Simulation summary

| Compound | Space group | Theory | ρph(300 K) in the ab plane [μΩ cm] | c-axis electron-phonon resistivity at room temperature [μΩ cm] | Electron-phonon coupling parameter | Electronic mean free path ℓ at room temperature [nm] |
|---|---|---|---|---|---|---|
| WTaSi4 | P4/mmm | GGA-PBEsol | 11.19 | 39.73 | 0.183 | 15.78 |